Simulation summary

Within transition-state theory on r2SCAN+rVV10, the reaction Si-O + NH3 → Si-NH2 + H-O of one molecule with one Si-O bond in BPSG with an atomic ratio B:P:Si = 3:2:14 (modeled as Si28B6P4O75) (single typical site: bond length 1.61 Å, Si under attack with 4 O neighbors, departing O with 2 Si neighbors and a bond angle of 139°) (remark: not checked against measurements; the glass is a bond-switching model; may be several orders of magnitude too high; a higher saddle may lie on the way; no tunnelling or back reaction) is found to have a decadic logarithm of the rate coefficient in s⁻¹ for a molecule in the site neighbouring the bond at 25 °C of -20.8 and a log₁₀ k_eff (effective rate per bond in s⁻¹, equilibrium with 1 bar gas, 25 °C) of -21.0.